DFT results

Q: What does EAM (force field) give for Cu3Ni [Fm-3m]?
A: The average volume per atom is 12.4 Å^3/atom.